Formula, Symmetry, System, Method, Remark, Result
Mo₂STe₃, "P3m1, trigonal", -, PBE0, -, theoretical Eg (direct) 1.526 eV
Nb6As5P, C2, "+3% biaxial strain in the (001) plane, other dimensions held", PBE, doubtful: the gap is so narrow that the bands may be crossed or inverted, theoretical Eg (direct) 0.049 eV
hafnium zirconium silicide (HfZrSi₂), "Pmc2₁, orthorhombic", (010)-plane biaxial strain: -0.8%, SevenNet-l3i5 (machine-learned potential), -, cell volume per atom 17.3 Å3/atom
Ga₄Al₂P₃Sb₃, "Pm, monoclinic", -, PBE, doubtful: it includes the strain energy of another functional's geometry, formation enthalpy -0.24 eV per atom
Ti2HfCN2, P3m1, +2.4% biaxial strain in the (0001) plane, RPBE, -, cell volume per atom 11.1 Å3/atom
Hg2MgZn3Se6, Cm, -, PBE, -, cell volume per atom 26.8 Å3/atom
Pb2SiN2Cl2, C2/m, at 2 GPa, HSE06@PBE, -, theoretical Eg (direct) 3.118 eV
In₂PAs, "P4̄m2, tetragonal", -, LDA, -, VRH shear modulus G 30.77 GPa; Young's modulus (Voigt–Reuss–Hill average) 79.71 GPa; elastic stiffness c11 112.9 GPa; elastic stiffness c12 30.91 GPa; elastic stiffness c13 51.34 GPa; elastic stiffness c33 91.08 GPa
strontium aluminum titanium oxide (SrAl₂TiO₆), "P4/mmm, tetragonal", -, CHGNet 0.3.0 (machine-learned potential), without LO-TO splitting, ω_max(Γ) 907 cm^-1
H₁₂CuGeN₂O₆, "P1̄, triclinic", at the lattice parameters of H₁₂CuSnN₂O₆, rev-vdW-DF2, -, harmonic average of the effective mass of holes over crystal directions 2.903 m_e; maximum spin magnetic moment on a single atom 0.572 Bohr magnetons
tantalum titanium boride (Ta₃TiB₄), "Pm3̄m, cubic", -, PBE, -, crystallographic density Dx 10.93 g cm⁻³; mean nearest-neighbor separation 2.292 Å; a-axis lattice constant 4.584 Å; avg. NN distance at the B site (6 neighbors) 2.292 Å
SnSSe, Cm, +2% uniaxial strain along [010], PBE+D3(BJ), -, cell volume per atom 24.2 Å3/atom
PbI2, -, "sheet, +2% biaxial strain in its plane", PBEsol, -, valence band maximum below the vacuum level 6.42 eV
orthorhombic MgGeN₂, -, -, TPSS, -, conduction-band effective mass 0.23 m_e
Pb2LaNbO6, Pmm2, -, r2SCAN, -, formation enthalpy -2.44 eV per atom
chromium bismuth tin oxide (CrBi₂SnO₆), "R3, rhombohedral", -, PBEsol, -, net magnetic moment μ 0.32 μB/atom